crystal, symmetry, case, method, remark, result
Ca5ZnO6, C2/m, "substitutional lithium impurity at the zinc site (LiZn), in the growth environment that most promotes this defect", r2SCAN with HSE06 band edges, further charges may be stable, charge-state +1 formation energy (EF at the VB maximum) 1.53 eV; charge-state 0 formation energy (EF at the VB maximum) 1.11 eV; charge-state -1 formation energy (EF at the VB maximum) 1.95 eV
SnVSbO6 (110), P4_2nm, 3 O termination above Sn2V2Sb2O6, r2SCAN+U, -, sphere-integrated magnetic moment of the topmost vanadium atoms 0.80 μ_B
cuprite Cu2O, -, substitutional zinc impurity at the copper site next to a substitutional magnesium impurity at the copper site (ZnCu–MgCu), hybrid DFT (HSE06), the host may rearrange around Mg_Cu–Zn_Cu(0), "pair binding energy (Fermi energy at mid-gap, energy released on pairing) 0.40 eV; pair binding energy (neutral pair from neutral constituents, energy released on pairing) 1.31 eV"
Mn0.5Zn0.5Se, F-43m, random alloy, DFT (r2SCAN), -, average magnitude of the local Mn spin moment (atomic spheres) 4.25 μ_B